[r2SCAN] TiIr2 (Fd-3m, #227): density of states within about 0.4 eV of the Fermi energy = 1.184 states/eV per atom
[r2SCAN+rVV10] tetragonal MnV2O4 (I41/amd, #141), Co-on-vanadium substitution, 1 in 8 (remark: not the ground state; doubtful: the reference from which the result counts may be unsound): ΔE_sub = 2.74 eV
[HSE06] YSc5InN7 (Cm), neutral N vacancy (site 2 of 7), 28-atom cell, from the pure elements (remark: doubtful: it includes the strain energy of another functional's geometry): formation energy E_f = 3.20 eV
[GW (G0W0@r2SCAN)] AgSbO3 (C2/m, #12): computed largest Eg near the Fermi energy = 1.755 eV, computed HOMO-LUMO gap = 1.755 eV; vs experiment: AgSbO3 (phase not stated): band gap 2.4 eV
[HSE06] Mg2SiO4 (P-3m1), B substituting for Si, 1 in 6: computed largest Eg near the Fermi energy = 5.047 eV, computed HOMO-LUMO gap = 1.549 eV, cell spin magnetic moment = 1 μB, maximum local spin moment = 0.287 μB; vs experiment: undoped Mg2SiO4 (forsterite, Pnma): band gap 8.7 eV (300 K, normal-incidence specular reflectance)
[HSE06+D3] In3GaSe3S (Pmc21), sheet, 1 layer: computed electronic band gap = 2.43 eV
[PET-OMat-S (machine-learned potential)] Sc4NbCo5 (P4/mmm, #123): softest optical mode frequency at q = 0 (negative if unstable) = 59.65 1/cm
[r2SCAN+D3(BJ)] HfPtSi (Pnma, #62), Bi-on-Hf substitution, 1 in 8: ΔE_sub = 4.92 eV
[r2SCAN] Pd2CuIn4(10-11) surface (R-3m, #166), 10.9 Å film: mean nearest-neighbor separation = 2.653 Å, slab thickness d between the centres of the outermost atoms = 9.069 Å, closest atom–atom distance = 2.559 Å
[HSE06] Cs5HF4 (I4/m, #87): a-axis lattice constant = 9.672 Å, cell length c = 6.119 Å, ρ_calc = 4.301 g/cm3, mean nearest-neighbor separation = 3.015 Å, closest atom–atom distance = 3.004 Å
[r2SCAN+D4] In3Ga2AsSb4(100) surface (Imm2, #44), 6.7 Å film: conduction band minimum below the vacuum level = 4.48 eV
[r2SCAN] W2Ir3Zn (P4/mmm, #123), neutral W-on-Zn antisite, 24-atom cell: density of states within about 0.4 eV of the Fermi energy = 0.371 states/eV per atom
[r2SCAN+D3(BJ)] In3GaTeSe3 (Pm, #6): formation energy from the elements = -0.60 eV atom⁻¹
[MS0] InSb2Te4, free-standing 2D crystal: electron work function = 4.63 eV
[HSE06] Hf3Ti2TaN6 (C2/m), (010) surface, 14.0 Å film: computed electronic band gap = 0.00 eV
[r2SCAN] CaV2Ga4(101) surface (I4/mmm, #139), 12.1 Å film: electron work function = 4.72 eV
[PET-MAD-S 1.6 (machine-learned potential)] TiTa2Ru4Al (R-3m, #166): elastic stiffness coefficient c44 = 93.87 GPa, ν_VRH = 0.288, longitudinal sound velocity vl (polycrystalline) = 5.161 km s⁻¹, polycrystalline shear wave velocity = 2.814 km s⁻¹, θD^el = 379.1 K
[HSE06] Fe5Pt4Pd(110) surface (P4/mmm, #123), 5.7 Å film: net magnetization = 1.90 μB/atom
[r2SCAN] MgPdF4 (Cmmm), (010) surface, 10.0 Å film: electron work function = 6.31 eV
[r2SCAN+D3(BJ)] HfIr3B4 (P63/m, #176), neutral Ir-on-Hf antisite, 32-atom cell, from the pure elements: formation energy E_f = 4.35 eV
[PBEsol] La2YScO6 (P-6m2): mean atomic volume = 19.3 Å3/atom
[HSE06] SrAg5Al7 (Cm), neutral Ag vacancy (12-fold site), 26-atom cell: density of states within about 0.4 eV of the Fermi energy = 0.228 states/eV per atom
[r2SCAN] Pu2TaRh9 (P-3m1, #164): mean atomic volume = 15.2 Å3/atom
[MACE-MPA-0 (machine-learned potential)] LaYRuPd (F-43m) (remark: without LO-TO splitting): highest phonon wavenumber at q = 0 (without LO–TO splitting) = 116 1/cm
[PBEsol] CaRhN (P42/mmc, #131), Ga-on-Rh substitution, 1 in 8: density of states within about 0.4 eV of the Fermi energy = 0.441 states/eV per atom
[rev-vdW-DF2] BiSbSSeTe (Pm, #6): ΔE_mix vs. Pm Sb2SSeTe and Pm Bi2SSeTe = -0.839 meV atom⁻¹
[BEEF-vdW] ZnAl5S8 (I-4m2), neutral S vacancy (next to 3 Al and 1 Zn), 28-atom cell: density of states within about 0.4 eV of the Fermi energy = 0.175 states/eV per atom
[HSE06+D3(BJ)] V2Se (P4/nmm, #129), I-on-Se substitution, 1 in 8: density of states within about 0.4 eV of the Fermi energy = 0.563 states/eV per atom
[LDA] portlandite (CaH2O2): computed largest Eg near the Fermi energy = 3.973 eV, computed HOMO-LUMO gap = 3.973 eV
[r2SCAN] NbAu4 (I4/mmm), (101) surface, 5.7 Å film: density of states within about 0.2 eV of the Fermi energy = 0.418 states/eV per atom
[AM05] Zr2BiO2 (I4/mmm, #139), neutral Zr-on-Bi antisite, 25-atom cell, from the pure elements (remark: doubtful: it includes the strain energy of another functional's geometry): formation energy E_f = 2.62 eV
[HSE06] Zn8S7Se (P-4m2, #115), Cd-on-Zn substitution (site 2 of 4), 6.25% Cd: a-axis lattice constant = 3.881 Å, cell length c = 21.94 Å, average bond length at the dopant site (4 nearest neighbors) = 2.513 Å, ΔV_atom/V_atom = 1.564 %